{"formula": "bilayer of α-In2Se3-type In2Te3 (fourfold side down) with its upper layer shifted 1/6 of the cell's long diagonal from AbBcA AbBcA stacking", "case": "sites lettered from the bottom, anions in capitals, AbBcA BcCaB is at 1/3", "xc": "r2SCAN+rVV10", "remark": "not checked against measurements; rough, as the gap is nearly or fully closed; a layer's own planes slip at some shifts, so it may keep its form only by symmetry", "energy above the AbBcA BcCaB stacking [meV per unit cell]": 61.10, "interlayer separation measured between the facing planes of atoms [Å]": 3.530, "electrostatic potential of the top vacuum region relative to the bottom one [mV]": -1783.5}